Task: estimate the PBE0-D3(BJ)/SMD//B3LYP-D4 result for aqueous Ge-Ge bond cleavage of Ge(OH)-Ge by HF₂⁻, ten-atom germanium cage capped with H, corner site, as on the (111) face (cluster model) (3 further explicit waters, etchant at 1 mol/L, associative path) (remark: this method missed its lab check; no saddle was found, so a constrained structure stands in for it).
Answer: TS2 free energy referenced to the infinitely separated reactants (Ge–Ge bond rupture and H transfer, 25 °C) 122.6 kJ/mol

Task: estimate the r2SCAN meta-GGA result for (100) cleavage of cubic aluminum antimonide (F-43m) (cut between atomic planes 1.54 Å apart, with Al outermost on one side and Sb on the other).
Answer: number of broken bonds per unit area 10.5 per nm² and longitudinal modulus along the plane normal 86 GPa

Task: estimate the binary-encounter-Bethe (BEB) theory on Hartree-Fock orbitals with an ωB97M-V threshold result for gaseous WOCl4(thf) (name: tetrachlorooxo(tetrahydrofuran)tungsten) (remark: not checked against measurements; its ionization threshold is unsure).
Answer: Maxwellian EII rate coefficient at kT_e = 2 eV 3.1e-16 m³/s, Maxwellian EII rate coefficient at kT_e = 3 eV 3.4e-15 m³/s, Maxwellian EII rate coefficient at kT_e = 5 eV 2.7e-14 m³/s and Maxwellian EII rate coefficient at kT_e = 10 eV 1.7e-13 m³/s

Q: What does RPBE on r2SCAN+rVV10 geometries give for tetragonal (P4mm) BaTiO₃(001) sandwiched between short-circuited Pt(001) electrodes (17 cation planes thick, ending in BaO, fcc Pt strained to fit the film, abrupt single-domain model, with Pb in place of all the outermost cations at its top interface) (remark: not checked against measurements; such voltages were far off in lab checks, mostly with the wrong sign)?
A: The built-in potential V_bi (n-type Schottky barrier at the top electrode minus that at the bottom, at D = 0) is -0.17 V.

Task: estimate the HSE06 hybrid DFT result for As on Ge's site in Ge4Se3S (P-1) (an ordered alloy, on the 2i site with 1 S + 2 Se neighbours at a mean 2.53 Å, with the pure elements as reservoirs) (remark: not checked against measurements).
Answer: formation energy E_f of the defect with charge +1 for a Fermi level at the top of the valence band 0.15 eV

Task: estimate the r2SCAN ΔSCF on r2SCAN+rVV10 geometries result for a surface Hf atom (bonded to 6 O, and to Br of the adsorbate; 1.3 Å below the adsorbate-free surface's top heavy atom; one of 2 alike) beside reacted Br2 (split into Br (on Hf) and Br (on O)) on bare monoclinic HfO2(-111) (coverage 0.76 per nm²) (remark: its lab check passed, but had no case like this; other products may be lower; less sure for a transition metal in a compound).
Answer: binding energy offset of the hafnium 4f7/2 photoemission peak from the substrate's own peak 0.10 eV, Hf 4f7/2 initial-state shift vs. the substrate line 0.10 eV and final-state (screening) contribution to the Hf 4f7/2 binding energy shift from the substrate line 0.00 eV

Task: estimate the r2SCAN+rVV10 result for the etch step *Al + *NH2 + HCl(g) → *Al-Cl + NH3(g) (HCl turning NH2 into NH3; once the site has reacted with 1 HCl) on AlN(10-10) surface with one NH₂ on every surface Al atom and one H on every surface N atom (0.93 nm² cell) (remark: not checked against measurements).
Answer: adsorption energy E_ads before reaction (negative = exothermic) -0.34 eV

Task: estimate the rev-vdW-DF2//r2SCAN+rVV10 result for the reaction Si-H* + BCl3 → Si-Cl* + BHCl2 (ligand's swap with surface hydrogen) on H-terminated Si(100)-(2×1) with one H per dimer atom (1.18 nm² cell) (remark: not checked against measurements).
Answer: adsorption energy E_ads of the reactant (negative = exothermic) -0.29 eV, overall reaction energy ΔE (isolated reactants → isolated products) -0.23 eV, relative energy of the adsorbed product state before desorption (separated reactants = 0) -0.34 eV and E_des of the gas-phase product 0.11 eV

Task: estimate the HSE06 on r2SCAN geometries result for an O atom (bonded to 2 Ga and 2 Zn; 3.39 Å from the defect) at an O vacancy (charge 0; the missing O was bonded to 2 Ga and 1 Zn; nearest metals Ga at 1.6 Å, Ga at 1.9 Å, Zn at 2.6 Å, Ga at 3.0 Å and Ga at 3.1 Å) in amorphous oxide with a metal composition of In:Ga:Zn = 1:2:1 (remark: such values missed their lab check; a learned potential made the glass).
Answer: C_Q (e²qQ/h) of ¹⁷O -3.78 MHz

Task: estimate the r2SCAN meta-GGA result for Cd on Ga's site next to F on N's site in wurtzite GaN (P63mc) (in its lowest form at each charge) (remark: not checked against measurements).
Answer: minimum principal component of the elastic dipole tensor, charge state +1, Fermi level at the valence band maximum (positive for expansion) 12.9 eV, middle principal elastic dipole moment at charge +1, Fermi level at VBM (sign convention: positive expands the crystal) 15.6 eV and largest principal value of the elastic dipole tensor in charge state +1 with the Fermi level at the VBM (positive for lattice expansion) 17.0 eV

Task: estimate the r2SCAN meta-GGA result for wurtzite ZnO with 8.33% Be on the cation sublattice ((0001) film at -2% biaxial strain, one quasi-random Zn44Be4O48 cell, lowest unconstrained path found for polarization reversal in 48 formula units) (remark: not checked against measurements).
Answer: barrier height for polarization switching 64.2 meV per formula unit

Q: What does rev-vdW-DF2 give for NH₃(ads) on (Al,Ni)-terminated NiAl(110) with NH(ads) already present at 6.4 nm⁻² (0.94 nm² cell) (remark: the surface itself rearranges)?
A: The sum of net atomic Bader charges over the adsorbate is -0.05 e, the work function change upon adsorption, ΔΦ is -0.90 eV and the ω_max of the adsorbate (harmonic) is 3407 cm-1.

Task: estimate the DLPNO-CCSD(T)/CBS//B3LYP-D4 plus ωB97M-V/SMD solvation result for the aqueous-phase water attack that cleaves the Si-C bond of a low-k carbon-doped oxide model (the SiF₃-CH₃ cluster) (1 further explicit water, in pure water, an alternative to the lowest path found, associative path) (remark: this method missed its lab check; a structure keeps a stray imaginary mode).
Answer: Gibbs free energy barrier at 25 °C (largest rise from the reactants or any preceding minimum) 178.8 kJ/mol

Task: estimate the RPBE-D3//r2SCAN+rVV10 result for O₂ adsorbed on hydroxylated MgO(111) having 13.1 bridging OH/nm² (coverage 1.09 per nm², intact) (remark: not checked against measurements; the gap nearly closes, so it's sensitive to the cell and method).
Answer: ΔE_ads (negative means binding) -0.18 eV

Q: What does ωB97M-V/C-PCM//B3LYP-D4 give for wet-etch cleavage of the B–N linkage in B(NH₂)(OH)–NHB(NH₂)₂ by H₃PO₄ in aqueous solution, a cluster model for boron nitride (3 further explicit waters, etchant at 1 mol/L, associative path) (remark: this method missed its lab check; the change with temperature is unreliable; probably overstates the barrier, as another protonated group would leave first)?
A: The log10 k (Eyring, per bond, k in s⁻¹, 80 °C, 1 M etchant) is 6.4 and the log10 k (Eyring, per bond, k in s⁻¹, 160 °C, 1 M etchant) is 5.8.

Q: What does LAK on r2SCAN geometries give for an O atom (bonded to 2 Ga and 1 Zn; 2.80 Å from the defect) at an O vacancy holding one H (charge +1; as H on metal; the missing O was bonded to 3 Ga; nearest metals Ga at 1.7 Å, Ga at 2.3 Å, Ga at 2.5 Å, Ga at 2.9 Å and Ga at 3.3 Å) in amorphous Ga-Zn oxide (Ga:Zn = 5:1) (remark: such values missed their lab check; a learned potential made the glass)?
A: The C_Q (e²qQ/h) of ¹⁷O is 4.71 MHz.

Task: estimate the binary-encounter-Bethe (BEB) theory on G0W0 levels//ωB97X-D3(BJ) result for gaseous Mo(CO)4(N2) (name: tetracarbonyl(dinitrogen)molybdenum) (remark: not checked against measurements).
Answer: total cross section for ionization by electron impact at 50 eV 19.3 Å², total cross section for ionization by electron impact at 70 eV 21.0 Å², total cross section for ionization by electron impact at 100 eV 21.2 Å², total cross section for ionization by electron impact at 200 eV 17.7 Å², total cross section for ionization by electron impact at 500 eV 10.9 Å² and total cross section for ionization by electron impact at 1000 eV 6.71 Å²

Q: What does r2SCAN on r2SCAN+rVV10 geometries give for a polar o-phase (Pca21) ZrO₂ (001) film with 12 layers of metal ions and vacuum on both sides (polar axis c, with 1 × (F⁻ added on the positive face and O replaced by F on the negative face) per 27 Å² cell) (remark: not checked against measurements; rough, as the bare film leaves this phase)?
A: The total-energy change from the pristine slab per charge pair introduced at the surfaces, with HF as reactant and H₂O as product (negative = exothermic) is -1.846 eV.

Task: estimate the r2SCAN meta-GGA result for an Mn atom inserted into amorphous HfO₂ (charge +3, Fermi level at mid-gap, mean over cells' lowest sites) (remark: not checked against measurements; a learned potential made the glass; the glass settled further in some cells).
Answer: solution energy relative to bulk Mn -0.15 eV and formation energy with μ_Mn set to the energy of an isolated Mn atom -3.38 eV

Task: estimate the rev-vdW-DF2 result for the band of the O-H stretch of weakly hydrogen-bonded OH bonded to Si (the lower in wavenumber of 2 such; one mode per cell) at the reacting site after the step Sn-O-H* + HfCl4 → Sn-O-HfCl3* + HCl (earlier: SnCl4 binds at O-H and loses Cl as HCl, then H2O replaces the grafted group's Cl with OH, releasing HCl (three times)) on hydroxylated α-cristobalite SiO₂(101) (single silanols, 4.9 OH/nm²) (1.6 nm² cell) (remark: not checked against measurements; the product may have lower forms).
Answer: integrated IR absorption intensity per cell, polarised along the surface normal 230 km/mol

Q: What does r2SCAN molecular dynamics give for the recoil ejection of F from the surface of clean Al(111) surface after addition of 4.8 F/nm² (kick along the outward normal to the F atom, which has 1 F-Al bond to the surface and is outermost, 0.83 nm² cell at 0 K) (remark: not checked against measurements)?
A: The outward kinetic energy of escaped fluorine (estimated, 8.143 eV recoil) is 0.22 eV and the outward kinetic energy of escaped fluorine (estimated, 10.14 eV recoil) is 2.51 eV.

Task: estimate the PBE0-D3(BJ)//ωB97X-D3(BJ) result for an intermediate in the gas-phase ligand-exchange reaction Rh(CH₂CHCH₂)₃ + Zn(C₂H₅)₂ → Rh(CH₂CHCH₂)₂(C₂H₅) + Zn(CH₂CHCH₂)(C₂H₅) (singlet, with both the old and the new bonds, off the path) (remark: not checked against measurements).
Answer: enthalpy relative to the separated reactants at 298 K 1.1 kJ/mol

Q: What does r2SCAN meta-GGA give for hexagonal molybdenum disilicide (P6₂22) (C40 structure, in tension along [2-1-10], other stresses relaxed) (remark: treated as a metal, though r2SCAN gives it a small gap)?
A: The volume change at 15% tensile strain is 10.3 %, the volume change at 17.5% tensile strain is 11.9 %, the volume change at 20% tensile strain is 13.4 % and the volume change at 22.5% tensile strain is 14.9 %.

Q: What does RPBE//rev-vdW-DF2 give for Ni(PF₃)₄* → Ni(PF₃)₃* + PF₃* over NiSi(111) terminated by Ni and Si, N(CH₃)₂ precoverage 2.6 nm⁻² (1.54 nm² cell) (remark: the clean surface was searched harder than the layer; no saddle was found on the path)?
A: The change in energy of the proposed path's highest point on going from the clean to the covered surface, both measured from the gas is 0.13 eV.